Computed values

RPBE gives a sheet of Ta$_{2}$NbVTeSe$_{7}$ a net magnetic moment μ of 0.19 μ_B/atom.